Calculated properties

LaCr2AmO6 (Pmc21) by r2SCAN+U -> site moments (Am) 5.47 μB
Mo3Fe3C (Fd-3m) by DFT-r2SCAN -> site moments (Mo) -0.04 μB
FeCo2Pt8 intermetallic (C2/m) by DFT-r2SCAN -> site moments (Fe) 3.49 μB, site moments (Co) 2.26 μB
KGdTe2O8 (Cmcm) by DFT-r2SCAN -> site moments (Gd) 6.85 μB
Ti6FeZn intermetallic (I4/mmm) by DFT-r2SCAN -> site moments (Fe) -1.72 μB, site moments (Zn) 0.04 μB
Fe3Ni2Pd3 (Pmmm) by DFT-r2SCAN -> site moments (Ni) 0.85 μB
EuCm(PO4)2 (I-4m2) by DFT-r2SCAN -> site moments (Cm) 6.45 μB
2H-SrCoO3 by r2SCAN+U -> site moments (Co) 0.96 μB [measured: SrCoO3 (cubic perovskite, Pm-3m): ordered moment = 2.1 μB (polycrystal, for Co, electrochemical synthesis)]
NaInUCl6 (P-31c) by r2SCAN+U -> site moments (U) 1.89 μB
Fr2AgF4 (Cmce) by DFT-r2SCAN -> site moments (Ag) 0.56 μB
zinc indium vanadium fluoride (ZnInVF6) (C2) by r2SCAN+U -> site moments (V) 1.54 μB
ZnCrTi(PO4)3 (R3c) by r2SCAN+U -> site moments (Cr) 2.38 μB
CuMn2Ti3(PO4)6 (P1) by r2SCAN+U -> site moments (Cu) -0.76 μB
uranium iron hydride (UFeH6) (C2/m) by DFT-r2SCAN -> site moments (U) 1.76 μB
Sr2YCu2MnO7 (Ima2) by r2SCAN+U -> site moments (Mn) 3.23 μB
strontium zinc iron oxide (Sr4ZnFe3O12) (Im-3m) by r2SCAN+U -> site moments (Zn) -0.06 μB, site moments (Fe) 3.13 μB
molybdenum manganese zinc carbide (Mo4Mn2Zn3C3) (C2/c) by DFT-r2SCAN -> site moments (Mn) 2.82 μB
double perovskite Ca2NiOsO6 by r2SCAN+U -> site moments (Ni) 1.65 μB, site moments (Os) -0.85 μB
Ti6MoFe5 intermetallic (Cmmm) by DFT-r2SCAN -> site moments (Mo) 0.39 μB
VMn2Fe (F-43m) by DFT-r2SCAN -> site moments (V) -2.11 μB, site moments (Fe) 2.81 μB
EuMnOTe2 (C2/m) by DFT-r2SCAN -> site moments (Eu) 6.45 μB, site moments (O) -0.04 μB
La2Y4Ge3O2 (I4/mmm) by DFT-r2SCAN -> site moments (La) 0.11 μB
potassium sodium ruthenium chloride (K2NaRuCl6) (C2/m) by r2SCAN+rVV10 -> site moments (Ru) 0.74 μB
cesium strontium neptunium oxide (Cs2Sr2NpO6) (C2/m) by DFT-r2SCAN -> site moments (Np) 1.04 μB